Simulation summary

- BaCuP (P63/mmc), (10-12) surface: r2SCAN (remark: on (10−12), nearest to Ba and P) energy barrier for dissociating gaseous NH3 on the surface (r²SCAN) 0.01 eV, activation barrier Ea for NH3(ads) dissociation calculated with the r2SCAN functional 0.77 eV, transition-state energy ETS for dissociative adsorption of NH3 (r²SCAN) 0.01 eV, adsorption energy ΔE_ads of NH3 dissociated into neighboring fragments, calculated with r2SCAN -0.77 eV
- HfTiBC (Cmcm), (010) surface: r2SCAN (remark: on the Ti side of (010), with the saddle 0.25 eV below the gas) energy barrier for dissociating gaseous NH3 on the surface (r²SCAN) 0.00 eV
- CaHfN2 (R-3m), (10-14) surface plane: r2SCAN (remark: on (10−14), with the saddle 0.27 eV below the gas) energy barrier for dissociating gaseous NH3 on the surface (r²SCAN) 0.00 eV
- UZr3C4 (Cmmm), (021) surface plane: r2SCAN (remark: on (021), with the saddle 0.16 eV below the gas) energy barrier for dissociating gaseous NH3 on the surface (r²SCAN) 0.00 eV
- Ca2HgGa (Fm-3m), (331) surface plane: r2SCAN (remark: on (331), N next to Ca, H to Ca and Ga) energy barrier for dissociating gaseous NH3 on the surface (r²SCAN) 0.10 eV, activation barrier Ea for NH3(ads) dissociation calculated with the r2SCAN functional 0.95 eV, transition-state energy ETS for dissociative adsorption of NH3 (r²SCAN) 0.1 eV, adsorption energy ΔE_ads of NH3 dissociated into neighboring fragments, calculated with r2SCAN -1.43 eV
- CrB-type TaB, (010) surface plane: r2SCAN (remark: on (010), with the saddle 0.94 eV below the gas) energy barrier for dissociating gaseous NH3 on the surface (r²SCAN) 0.00 eV
- Sr6PbGeO2 (Cmcm), (121) surface plane: r2SCAN (remark: on (121), with the saddle 0.45 eV below the gas) energy barrier for dissociating gaseous NH3 on the surface (r²SCAN) 0.00 eV
- Li3La2As3 (P63/mcm), (11-21) surface plane: r2SCAN (remark: on (11−21), N next to La and Li, H to As, La and Li) energy barrier for dissociating gaseous NH3 on the surface (r²SCAN) 0.04 eV, activation barrier Ea for NH3(ads) dissociation calculated with the r2SCAN functional 0.93 eV, transition-state energy ETS for dissociative adsorption of NH3 (r²SCAN) 0.04 eV
- Li5Si2 (R-3m), (0001) surface plane: r2SCAN (remark: on (0001), N next to Li, H to Li and Si) energy barrier for dissociating gaseous NH3 on the surface (r²SCAN) 0.17 eV, activation barrier Ea for NH3(ads) dissociation calculated with the r2SCAN functional 0.85 eV, transition-state energy ETS for dissociative adsorption of NH3 (r²SCAN) 0.17 eV, adsorption energy ΔE_ads of NH3 dissociated into neighboring fragments, calculated with r2SCAN -0.89 eV
- TiNi14Al (P4/mmm), (101) surface plane: r2SCAN (remark: on the TiNi7 side of (101), with the saddle 0.41 eV below the gas) energy barrier for dissociating gaseous NH3 on the surface (r²SCAN) 0.00 eV
- LaZr3C2N2 (R-3m), (0001) surface plane: r2SCAN (remark: on (0001), with the saddle 0.49 eV below the gas) energy barrier for dissociating gaseous NH3 on the surface (r²SCAN) 0.00 eV
- Y5GaTe4 (C2/m), (31-2) surface plane: r2SCAN (remark: on (31−2), with the saddle 0.11 eV below the gas) energy barrier for dissociating gaseous NH3 on the surface (r²SCAN) 0.00 eV
- La4GeN3 (P21/m), (103) surface plane: r2SCAN (remark: on (103), with the saddle 0.41 eV below the gas) energy barrier for dissociating gaseous NH3 on the surface (r²SCAN) 0.00 eV
- Sr3Yb2As3 (P63/mcm), (10-10) surface plane: r2SCAN (remark: on the Sr side of (10−10), with the saddle 0.26 eV below the gas) energy barrier for dissociating gaseous NH3 on the surface (r²SCAN) 0.00 eV
- Al23VTe14S22 (P1), (010) surface: r2SCAN (remark: on the second side of (010), with the saddle 0.58 eV below the gas) energy barrier for dissociating gaseous NH3 on the surface (r²SCAN) 0.00 eV
- La2ThTe5 (Pnma), (011) surface plane: r2SCAN (remark: on (011), N next to La, H to La and Te) energy barrier for dissociating gaseous NH3 on the surface (r²SCAN) 0.42 eV, activation barrier Ea for NH3(ads) dissociation calculated with the r2SCAN functional 1.60 eV, transition-state energy ETS for dissociative adsorption of NH3 (r²SCAN) 0.42 eV